Simulation summary

formula & symmetry & system & method & remark & nearest-neighbour Au–Si distance, charge state -2 [Å] \\
\hline
alpha-quartz SiO2 & P3221 & interstitial Au & r2SCAN & this charge state isn't settled & 2.46 \\